Calculated properties

With HISS, we obtain for a Si dangling bond (backed by two Si and one O) with P in place of the Si near the interface of HfO2 on Si(001) (d = 0.5 Å into Si, interface 1: upper Si(001)/HfO2) (remark: one site in one model; a metastable level in HSE06; the same calculation in HSE06 missed its lab check) a transition level above valence band of Si (-1/-2) of 1.08 eV.

Calculations on an O vacancy near the interface of HfO2/SiO2 on Si(001) (within the amorphous HfO2 layer, at a distance of 1.1 Å from its first boundary with SiO2 (interface 2), site with 3 nearest-neighbor Hf) with HISS (remark: one site in one model; a metastable level in HSE06; the same calculation in HSE06 missed its lab check) yield a transition level above valence band of Si (+1/0) of 1.12 eV.

With HISS, we obtain for interstitial H near the SiO2/Si(001) interface (bonded to 2 Si (charge +1) or 1 Si (charge -1), 7.1 Å into Si from interface 1) (remark: one site in one model; a metastable level in HSE06; its depth differs with its charge; the same calculation in HSE06 missed its lab check) a transition level above valence band of Si (0/-1) of 0.95 eV.

With HSE, we obtain for interstitial H near the interface of Si4O5N2 on Si(001) (2.5 Å into the Si from interface 2, bonded to 2 Si at charge +1, bonded to 1 Si at charge -1) (remark: one site in one model; its depth differs with its charge; this method missed its lab check) a transition level above valence band of Si (+1/-1) of 0.72 eV, a transition level below conduction band of Si (+1/-1) of 0.40 eV, a transition level above valence band of amorphous Si4O5N2 (+1/-1) of 2.93 eV and a transition level below conduction band of amorphous Si4O5N2 (+1/-1) of 3.07 eV.

Calculations on nitrogen vacancy near the Si3N4/Si(111) interface (distance to interface 2 = 5.1 Å, in a-Si3N4, Si coordination number 3) with TASK (remark: one site in one model; a metastable level in HSE06; not converged with the cell's size; the same calculation in HSE06 missed its lab check) yield a transition level above valence band of Si (0/-1) of 0.31 eV.

Calculations on nitrogen vacancy near the Si2N2O/Si(001) interface (distance to interface 2 = 2.6 Å, in a-Si2N2O, Si coordination number 3) with HSE (remark: one site in one model; one charge is only metastable; the defect moves or rebonds away from this site; a lower state of another sort isn't counted; this method missed its lab check) yield a transition level above valence band of Si (0/-1) of 1.41 eV, a transition level below conduction band of Si (0/-1) of -0.28 eV, a transition level above valence band of amorphous Si2N2O (0/-1) of 3.10 eV and a transition level below conduction band of amorphous Si2N2O (0/-1) of 1.91 eV.